{"compound": "ZnMo2O4", "space_group": "C2/c", "method": "r2SCAN+U", "maximum on-site magnetic moment [μ_B]": 1.68, "saturation magnetic polarisation Js [T]": 0.00, "min(E_non-FM) − EFM [meV per magnetic atom]": -201.1}
{"compound": "Ba2CaO2F2", "space_group": "I4/mmm", "method": "r²SCAN", "shear modulus G [GPa]": 32, "Young's modulus [GPa]": 84}
{"compound": "Fe5SiSb2", "space_group": "I4/mcm", "method": "a learned potential, on slabs that it relaxed and DFT didn't", "⟨γ⟩_Wulff (MLIP-relaxed slabs, not DFT-relaxed) [J/m^2]": 1.03, "Wulff area fraction of the main facet family from slabs relaxed with a machine-learning potential but not with DFT [%]": 74, "Wulff shape flatness (MLIP-relaxed slabs, no DFT relaxation)": 1.18, "equilibrium crystal shape (ECS) elongation from MLFF-relaxed slabs without DFT relaxation": 1, "Wulff shape sphericity (MLIP-relaxed slabs, no DFT relaxation)": 0.94}
{"compound": "CsBa7Sc4Nb4O24", "space_group": "P-43m", "system": "(100) surface", "method": "r²SCAN", "surface energy [J/m^2]": 0.97}